Computed values

tetragonal La2CoO4 in I4/mmm, spins ferromagnetic | PBE | maximum local spin moment: 1.496 μB [experiment: La2CoO4 (Cmce): ordered moment 2.9 μB (for Co)]